1. ZrTiN2 in P-6m2: DFT (r2SCAN) enthalpy of formation -1.84 eV per atom
2. Cu2 F18 Li4 Mn3 in C2: PBE+U a-axis length 15.05 Å, b-axis length 8.948 Å, cell length c 4.697 Å, interaxial angle β in the conventional cell 92.90 °
3. Ga1 Na3 O3 in C2/m: DFT (PBEsol) ρ 3.266 g/cm3, average nearest-neighbor distance 2.024 Å, a-axis length 6.443 Å, b-axis length 10.20 Å, cell length c 5.838 Å, interaxial angle β in the conventional cell 98.37 °
4. PbFI, sheet, +1.5% biaxial strain in its plane: DFT (PBE) ionization potential 6.63 eV